First-principles data

- amorphous Al2O3 with 7.2 OH per nm², reaction O-H* + MoCl5 → O-MoCl4* + HCl at a full inhibitor layer of (dimethylamino)dimethyl(octyl)silane (bound by SiMe2(nOct)(NMe2) + H* → SiC10H23* + C2H7N; 2.7 per nm²), less one molecule per cell,, 1.11 nm² cell: HSE06-D3(BJ)//r2SCAN+rVV10 (remark: not checked against measurements; energies may be too low, as the slab itself rearranged; one patch of a glass that a learned potential made; the slab has a lower form) transition-state energy (relative to the separated reactants) -0.17 eV, activation barrier (from the adsorbed state) 0.83 eV, shift of the transition-state energy by the inhibitor (inhibited less uninhibited surface, each at its best site) 1.27 eV, reaction energy (from the separated reactants to the adsorbed products) -0.95 eV, reaction energy (from the separated reactants to the separated products) -1.17 eV
- a-Si$_{3}$N$_{4}$ with 4.3 NH$_{2}$/nm² and 4.3 NH/nm², reaction RuO4 → RuO4* (in which the surface's Si-N bond parts) at a full inhibitor layer of acetylacetone (enol) (bound by Hacac + NH2* → C5H7O2* + NH3; 3.4 per nm²), less one molecule per cell,, surface cell area 1.16 nm²: r2SCAN+rVV10 (remark: not checked against measurements; from a constrained structure, not a true saddle; its edge-sharing tetrahedra may be unusually reactive; one patch of a glass that a learned potential made; other bonds change too; the slab has a lower form) transition-state energy (relative to the separated reactants) 3.58 eV, activation barrier (from the adsorbed state) 4.21 eV, shift of the transition-state energy by the inhibitor (inhibited less uninhibited surface, each at its best site) 3.18 eV
- methylated amorphous SiO$_{2}$ with 2.8 Si-CH$_{3}$/nm² and 1.4 OH/nm² (model of SiOCH), reaction Ru(tmm)(CO)3 → Ru(tmm)(CO)2* + CO (Ru(tmm)(CO)3 = tricarbonyl(trimethylenemethane)ruthenium) at a full inhibitor layer of butanoic acid (bound by nPrCOOH + OH* → C4H7O2* + H2O; 0.7 per nm²), surface cell area 1.45 nm²: ωB97M-V//r2SCAN+rVV10 (remark: not checked against measurements; an unconfirmed saddle; one patch of a glass that a learned potential made; the slab may have a lower form) transition-state energy (relative to the separated reactants) 0.98 eV, activation barrier (from the adsorbed state) 1.58 eV, shift of the transition-state energy by the inhibitor (inhibited less uninhibited surface, each at its best site) -0.13 eV
- clean W(110) surface, reaction [CH3S]* + HfCl4 → Cl* + [CH3S]HfCl3 at a full inhibitor layer of methanethiol (bound by MeSH → CH3S* + ½ H2; 8.1 per nm²), less one molecule per cell,, surface cell area 1.48 nm²: optB88-vdW//r2SCAN+rVV10 (remark: not checked against measurements; a lower path may exist; the reference layer relaxed to a lower form) transition-state energy (relative to the separated reactants) 0.82 eV, activation barrier (from the adsorbed state) 1.35 eV
- Si$_{40}$O$_{70}$ model of amorphous SiOₓ with x = 1.75, reaction Si-O + H2O → Si-OH + H-O of one molecule with one Si-O bond, on average for 3 bonds taken as representative: PBE0-D3(BJ) on r2SCAN+rVV10 geometries (remark: barely checked against measurements; the glass is a bond-switching model; probably about 0.2 eV too low, to judge by coupled cluster on molecules; a higher saddle may lie on the way; at some sites a higher saddle may lie on the way) transition-state energy (relative to the free gas and the empty glass) 1.40 eV, activation barrier (from the molecule's lowest state beside the bond) 1.82 eV
- amorphous HfO$_{2}$ surface with an OH density of 6.7 nm⁻², reaction O-H* + HfCp(NMe2)3 → O-Hf(C5H5)(NMe2)2* + HNMe2 (HfCp(NMe2)3 = (cyclopentadienyl)tris(dimethylamido)hafnium) at a full inhibitor layer of butylphosphonic acid (bound by BuPO3H2 + OH* → PC4H10O3* + H2O; 3.3 per nm²), less one molecule per cell,, surface cell area 1.19 nm²: optB88-vdW//r2SCAN+rVV10 (remark: not checked against measurements; from a constrained structure, not a true saddle; one patch of a glass that a learned potential made) transition-state energy (relative to the separated reactants) -1.23 eV, activation barrier (from the adsorbed state) 0.27 eV, shift of the transition-state energy by the inhibitor (inhibited less uninhibited surface, each at its best site) 0.51 eV
- clean Ru(0001) surface, reaction [C2H3O2]* + Hf(MeCp)2Me(OMe) → Me* + [C2H3O2]Hf(MeCp)2(OMe)* (Hf(MeCp)2Me(OMe) = methoxo(methyl)bis(methylcyclopentadienyl)hafnium) at a full inhibitor layer of acetic acid (bound by AcOH → C2H3O2* + ½ H2; 7.6 per nm²), less one molecule per cell,, surface cell area 1.57 nm²: optB88-vdW//r2SCAN+rVV10 (remark: not checked against measurements; a higher saddle may lie on the way; an unconfirmed saddle) transition-state energy (relative to the separated reactants) 1.72 eV, activation barrier (from the adsorbed state) 2.54 eV
- clean Cu(111) surface, reaction SiH3(NiPr2) → SiH2(NiPr2)* + H* (SiH3(NiPr2) = (diisopropylamino)silane) at a full inhibitor layer of butanethiol (bound by BuSH → C4H9S* + ½ H2; 6.1 per nm²), less one molecule per cell,, surface cell area 1.48 nm²: rev-vdW-DF2//r2SCAN+rVV10 (remark: not checked against measurements) transition-state energy (relative to the separated reactants) 1.87 eV, activation barrier (from the adsorbed state) 2.34 eV, reaction energy (from the separated reactants to the adsorbed products) 1.41 eV
- clean Mo(110) surface, reaction TaCl5 → TaCl4* + Cl* at a full inhibitor layer of butanethiol (bound by BuSH → C4H9S* + ½ H2; 5.9 per nm²), less one molecule per cell,, surface cell area 1.54 nm²: optB88-vdW//r2SCAN+rVV10 (remark: not checked against measurements; the top may be a constrained point on the way into the layer) transition-state energy (relative to the separated reactants) -0.22 eV
- clean (100)-oriented TiN surface, reaction Mo(NMe2)4 → C8H23MoN4* + H* (by C-H scission, on the surface's metal atoms; Mo(NMe2)4 = tetrakis(dimethylamido)molybdenum) at a full inhibitor layer of acetylacetone (enol) (bound by Hacac → C5H7O2* + ½ H2; 3.4 per nm²), surface cell area 1.78 nm²: optB88-vdW//r2SCAN+rVV10 (remark: not checked against measurements; from a constrained structure, not a true saddle; its electronic state is in doubt) transition-state energy (relative to the separated reactants) 2.87 eV, activation barrier (from the adsorbed state) 3.62 eV, shift of the transition-state energy by the inhibitor (inhibited less uninhibited surface, each at its best site) 5.55 eV
- Cu2O(100) with 5.6 bridging OH per nm² (a model of copper's native oxide), reaction O-H* + HfCl4 → O-HfCl3* + HCl at a full inhibitor layer of aniline (bound by aniline + OH* → C6H6N* + H2O; 4.2 per nm²), 1.43 nm² cell: rev-vdW-DF2//r2SCAN+rVV10 (remark: not checked against measurements) transition-state energy (relative to the separated reactants) 1.60 eV, activation barrier (from the adsorbed state) 1.94 eV, shift of the transition-state energy by the inhibitor (inhibited less uninhibited surface, each at its best site) 2.11 eV, reaction energy (from the separated reactants to the adsorbed products) 1.45 eV, reaction energy (from the separated reactants to the separated products) 1.07 eV